Simulation summary

Formula	System	Functional	Remark	Result
bare tungsten(110)	reaction HfCl4 → HfCl3* + Cl* at a full inhibitor layer of acetone (bound by acetone → C3H5O* + ½ H2; 4.7 per nm²), less one molecule per cell,, surface cell area 1.48 nm², p = 10 Pa	transition-state theory on r²SCAN+rVV10	not checked against measurements; a lower path may exist; from a constrained structure, not a true saddle; no saddle was found; the product can fall back, so it assumes a further step that takes 1 s; with estimated vibrations	log10 of the net rate per site in s⁻¹ at 150 °C, for this reaction in the absence of competing ones -4.1; log10 of the net rate per site in s⁻¹ at 250 °C, for this reaction in the absence of competing ones -6.0; log10 of the net rate per site in s⁻¹ at 350 °C, for this reaction in the absence of competing ones -7.3
methylated a-SiO<sub>2</sub> (SiOCH model) with 2.8 Si-CH<sub>3</sub> and 1.4 OH per nm²	reaction [C4H12NSi]* + Ru(cymene)(chd) → [C4H12NSi]Ru(cymene)* + chd (Ru(cymene)(chd) = (1,3-cyclohexadiene)(p-cymene)ruthenium) at a full inhibitor layer of bis(dimethylamino)dimethylsilane (bound by SiMe2(NMe2)2 + H* → SiC4H12N* + C2H7N; 0.7 per nm²), surface cell area 1.45 nm², p = 10 Pa	transition-state theory on r²SCAN+rVV10	not checked against measurements; from a constrained structure, not a true saddle; one patch of a glass that a learned potential made; the products lie above the transition state; the slab may have a lower form; the top may be a constrained point on the way into the layer; with estimated vibrations	log10 of the net rate per site in s⁻¹ at 150 °C, for this reaction in the absence of competing ones -24.6; log10 of the net rate per site in s⁻¹ at 250 °C, for this reaction in the absence of competing ones -19.6; log10 of the net rate per site in s⁻¹ at 350 °C, for this reaction in the absence of competing ones -16.6
HfO<sub>2</sub>(-111) (monoclinic, hydroxylated, terminal OH 2.3/nm², bridging OH 2.3/nm²)	reaction MoCl5 → MoCl4* + Cl* at a full inhibitor layer of aniline (bound by aniline + OH* → C6H6N* + H2O; 4.6 per nm²), surface cell area 1.31 nm², p = 10 Pa	transition-state theory on rev-vdW-DF2//r²SCAN+rVV10	not checked against measurements; from a constrained structure, not a true saddle; the final products' energy is unknown; with estimated vibrations	log10 of the net rate per site in s⁻¹ at 250 °C, for this reaction in the absence of competing ones -56.2; log10 of the net rate per site in s⁻¹ at 400 °C, for this reaction in the absence of competing ones -43.8; log10 of the net rate per site in s⁻¹ at 550 °C, for this reaction in the absence of competing ones -36.0
pristine TiN(100)	reaction Co(CO)3(NO) → Co(CO)3* + NO* at a full inhibitor layer of butanethiol (bound by BuSH → C4H9S* + ½ H2; 5.6 per nm²), surface cell area 1.78 nm², p = 10 Pa	transition-state theory on rev-vdW-DF2//r²SCAN+rVV10	not checked against measurements; from a constrained structure, not a true saddle; its electronic state is in doubt; other bonds change too; the inhibitors move aside, over an unknown barrier; the product can fall back, so it assumes a further step that takes 1 s; the reference layer relaxed to a lower form; the top is only an upper limit; the top may be a constrained point on the way into the layer; with estimated vibrations	log10 of the net rate per site in s⁻¹ at 150 °C, for this reaction in the absence of competing ones -46.2; log10 of the net rate per site in s⁻¹ at 250 °C, for this reaction in the absence of competing ones -40.3; log10 of the net rate per site in s⁻¹ at 350 °C, for this reaction in the absence of competing ones -36.3
bare ruthenium(0001)	reaction Cu(hfac)2 → C10HCuF12O4* + H* (by C-H scission; Cu(hfac)2 = bis(hexafluoroacetylacetonato)copper) at a full inhibitor layer of (dimethylamino)trimethylsilane (bound by SiMe3(NMe2) → SiC5H14N* + ½ H2; 1.9 per nm²), surface cell area 1.57 nm², p = 10 Pa	transition-state theory on r²SCAN+rVV10	not checked against measurements; an unconfirmed saddle; assumes that the H is carried off; the adsorbed precursor is ionized, so this holds only at about one per cell; the inhibitors move aside, over an unknown barrier; with estimated vibrations	log10 of the net rate per site in s⁻¹ at 150 °C, for this reaction in the absence of competing ones 3.0; log10 of the net rate per site in s⁻¹ at 250 °C, for this reaction in the absence of competing ones 1.6; log10 of the net rate per site in s⁻¹ at 350 °C, for this reaction in the absence of competing ones 0.7
bare copper(111)	reaction Ru(tmm)(CO)3 → Ru(tmm)(CO)2* + CO* (Ru(tmm)(CO)3 = tricarbonyl(trimethylenemethane)ruthenium) at a full inhibitor layer of butyltrihydroxysilane (bound by Si(nBu)(OH)3 → SiC4H11O3* + ½ H2; 5.4 per nm²), surface cell area 1.48 nm², p = 10 Pa	transition-state theory on r²SCAN+rVV10	not checked against measurements; a surface atom is drawn up, over an unknown barrier; from a constrained structure, not a true saddle; its electronic state is in doubt; the final products' energy is unknown; the reference layer relaxed to a lower form; with estimated vibrations	log10 of the net rate per site in s⁻¹ at 150 °C, for this reaction in the absence of competing ones -42.1; log10 of the net rate per site in s⁻¹ at 250 °C, for this reaction in the absence of competing ones -34.3; log10 of the net rate per site in s⁻¹ at 350 °C, for this reaction in the absence of competing ones -28.9
bare rhodium(111)	reaction [C4H9S]* + Ru(EtCp)2 → EtCp* + [C4H9S]Ru(EtCp) (Ru(EtCp)2 = bis(ethylcyclopentadienyl)ruthenium) at a full inhibitor layer of butanethiol (bound by BuSH → C4H9S* + ½ H2; 7.0 per nm²), less one molecule per cell,, surface cell area 0.99 nm², p = 10 Pa	transition-state theory on r²SCAN+rVV10	not checked against measurements; an inhibitor lifts off the surface, over an unknown barrier; from a constrained structure, not a true saddle; r2SCAN+rVV10's magnetism here may be an artefact; the final products' energy is unknown; the reference layer relaxed to a lower form; with estimated vibrations	log10 of the net rate per site in s⁻¹ at 150 °C, for this reaction in the absence of competing ones -76.6; log10 of the net rate per site in s⁻¹ at 250 °C, for this reaction in the absence of competing ones -62.2; log10 of the net rate per site in s⁻¹ at 350 °C, for this reaction in the absence of competing ones -52.4
amorphous Al2O3 with 7.2 OH per nm², carrying the product of O-H* + MoO2Br2 → O-MoO2Br* + HBr	reaction MoO2Br* + H2 → MoHO2* + HBr, 1.11 nm² cell, gas at 10 Pa	transition-state theory on ωB97M-V//r²SCAN+rVV10	not checked against measurements; one patch of a glass that a learned potential made; the slab has a lower form	log10 of the net rate per site in s⁻¹ at 150 °C, for this reaction in the absence of competing ones -18.0; log10 of the net rate per site in s⁻¹ at 250 °C, for this reaction in the absence of competing ones -14.1; log10 of the net rate per site in s⁻¹ at 350 °C, for this reaction in the absence of competing ones -11.4; log10 of the net rate per site in s⁻¹ at 450 °C, for this reaction in the absence of competing ones -9.5